DFT results

- Zn2PdF6 in P-31m: r2SCAN shifted to the HSE06 gap n(0) 1.62, optical permittivity ε_opt 2.61, real refractive index (589 nm) 1.64, birefringence Δn at long wavelengths 0.011, double refraction for 589 nm light 0.009, V-number 33
- orthorhombic Na2CaMoF8 in Pmmm, #47: r2SCAN+U Mo atomic magnetic moment μ(Mo) 1.20 Bohr magnetons
- monoclinic LiFe(SeO4)Cl in P21/m, #11: HSE06 calculated Eg (direct) 3.36 eV
- monoclinic Ba8PdAg2Au in P2/m, #10: r2SCAN stiffness matrix element C46 -1.7 GPa
- monoclinic Au3Sb2F18 in P21/c, #14: r2SCAN+rVV10 5d orbital population per Au atom (occupied states) 8.8, centroid of the occupied Au 5d PDOS (E_VBM = 0) -2.78 eV, 5s orbital population per Sb atom (occupied states) 0.6, centroid of the occupied Sb 5s PDOS (E_VBM = 0) -8.44 eV, 5p orbital population per Sb atom (occupied states) 0.8, centroid of the occupied Sb 5p PDOS (E_VBM = 0) -5.02 eV
- monoclinic Rb2KYCl6 in P21/c, #14: HSE06 calculated Eg (direct) 6.93 eV, calculated band gap including spin-orbit coupling 6.86 eV
- orthorhombic MgTi5Zn6 in Immm, #71: r2SCAN V/N 15.6 Å³/atom
- tetragonal Ba5Mg4Ga in P4/mmm, #123: r2SCAN nearest-neighbour Ba–Ga distance 3.56 Å, nearest-neighbour Ba–Mg distance 3.76 Å